First-principles data

FeTeSe (Pmn21) by GGA-PBEsol → lattice constant a 3.702 Å, lattice constant b 4.944 Å, lattice constant c 5.939 Å, density 8.018 g/cm³, mean distance to the nearest neighbour 2.410 Å, shortest distance from Fe to its first shell of neighbours 2.379 Å
Li2TaNbO6 (Pmm2) by GGA-PBEsol → lowest optical phonon at the zone centre (negative if imaginary) 75.27 cm⁻¹, mean electronic relative permittivity 4.692, long-wavelength refractive index (mean over directions) 2.166